Simulation summary

HISS+SOC run on AgIn3Sb2Te2 in #115, (001)-plane biaxial strain: +3%, cell clamped out of plane finished: calculated smallest direct gap = 0.309 eV, energy relative to the unstrained cell = 18.13 meV/atom, mean in-plane stress, positive in tension = 2.689 GPa
MGGAC run on CdGeP2 chalcopyrite, uniaxial strain ∥ [001]: -0.5% finished: calculated smallest direct gap = 1.945 eV [experiment: CdGeP2 (chalcopyrite, I-42d): band gap = 1.8 eV (77 K, direct, band-band peak, E parallel to c, undoped, photoluminescence)]
r²SCAN run on Mg2FeH6 in Fm-3m finished: calculated smallest direct gap = 2.445 eV
HSE run on InAl3N3P in #6, -2.25% equibiaxial strain in (001) finished: calculated smallest direct gap = 0.618 eV